Calculated properties

| formula | symmetry | case | functional | isotropic ¹³C hyperfine coupling constant [MHz] | ¹³C anisotropic hyperfine parameter b (A∥ = a + 2b) [MHz] | ∫(ρ↑ − ρ↓) dV over the atom's Voronoi cell [electrons] |
|---|---|---|---|---|---|---|
| 3C-SiC | F-43m, #216 | Zn_Si, 3C polytype, charge 0, spin 1, about C3v symmetry, nucleus: C with 4 Si at 1.89 to 1.90 Å, 2.96 Å from the atom with the most spin, mean of 6 alike | PBEsol on HSE06 geometries | 4.33 | 2.57 | 0.048 |